First-principles data

(303̄1)-oriented CuBe₃ surface [No. 194] / r2SCAN / surface formation energy: 2.02 J/m2